A surface O atom (bonded to 3 Ti, and to Hf of the adsorbate; 0.2 Å above the adsorbate-free surface's top heavy atom) beside intact adsorbed HfBr4 on TiN(111) covered by 2/3 ML O + 1/3 ML OH, both on the N sites that continue the bulk lattice (coverage 1.08 per nm²) was studied in r²SCAN+rVV10 (remark: an idealized termination), where its minimum bond distance r_min(O–Ti) equals 2.15 angstrom, its maximum bond distance r_max(O–Ti) equals 2.16 angstrom and its distance from surface O to the bonded Hf atom of the adsorbate equals 2.02 angstrom.